{"formula": "gaseous MnBr(CO)3", "case": "name: bromotricarbonylmanganese", "xc": "ωB97X-D3(BJ)", "distance between the manganese and bromine atoms [Å]": 2.259, "central atom–ligand distance d(Mn–C) [Å]": 1.813, "minimum Br-Mn-C angle [deg]": 123, "θ_max(Br–Mn–C) [deg]": 126, "bond angle ∠(C–Mn–C) [deg]": 91}